Calculated properties

[r2SCAN] CdIr2S4 in Fd-3m: mean Bader charge on cadmium atoms = 0.88 e, mean Bader charge on iridium atoms = 0.61 e, mean Bader charge on sulfur atoms = -0.53 e
[r2SCAN] tetragonal Ga2 Ir4 Ni1 Zn1 in P4/mmm, tetragonal: mean Bader charge on nickel atoms = 0.44 e, mean Bader charge on iridium atoms = -0.71 e, mean Bader charge on zinc atoms = 0.66 e, mean Bader charge on gallium atoms = 0.86 e
[r2SCAN] tetragonal Ga3 Ni1 Pd4 Sr2 in P-4m2, tetragonal: mean Bader charge on strontium atoms = 1.40 e, mean Bader charge on nickel atoms = -0.12 e, mean Bader charge on palladium atoms = -0.83 e, mean Bader charge on gallium atoms = 0.20 e
[r2SCAN] tetragonal Fe7 Ir1 in I4/mmm, tetragonal: mean Bader charge on iron atoms = 0.18 e, mean Bader charge on iridium atoms = -1.25 e
[r2SCAN+rVV10] trigonal Cu2 Mn2 Sb4 Sr3 in P-3m1, trigonal: mean Bader charge on strontium atoms = 1.42 e, mean Bader charge on manganese atoms = 0.73 e, mean Bader charge on copper atoms = -0.26 e, mean Bader charge on antimony atoms = -1.30 e
[r2SCAN] RbErO2 in R-3m: mean Bader charge on rubidium atoms = 0.81 e, mean Bader charge on erbium atoms = 2.13 e, mean Bader charge on oxygen atoms = -1.47 e
[r2SCAN] orthorhombic Al3 Au1 V4 in Immm, orthorhombic: mean Bader charge on vanadium atoms = 0.22 e, mean Bader charge on gold atoms = -2.25 e, mean Bader charge on aluminum atoms = 0.46 e
[r2SCAN] cubic Co7 Sn6 Y4 in Im-3m, cubic: mean Bader charge on yttrium atoms = 1.62 e, mean Bader charge on cobalt atoms = -0.42 e, mean Bader charge on tin atoms = -0.59 e
[r2SCAN] orthorhombic H7 Rh2 Sr1 in Cmmm, orthorhombic: mean Bader charge on strontium atoms = 1.55 e, mean Bader charge on rhodium atoms = 0.14 e, mean Bader charge on hydrogen atoms = -0.26 e
[r2SCAN] CaSn(SO4)2 in P-3m1: mean Bader charge on calcium atoms = 1.71 e, mean Bader charge on tin atoms = 1.64 e, mean Bader charge on sulfur atoms = 4.08 e, mean Bader charge on oxygen atoms = -1.44 e
[r2SCAN] LaYMg17 in R3m: mean Bader charge on lanthanum atoms = 1.12 e, mean Bader charge on yttrium atoms = 1.32 e
[r2SCAN+U] NiGaBO4 in Cmcm: mean Bader charge on nickel atoms = 1.37 e, mean Bader charge on gallium atoms = 1.95 e, mean Bader charge on boron atoms = 2.42 e, mean Bader charge on oxygen atoms = -1.43 e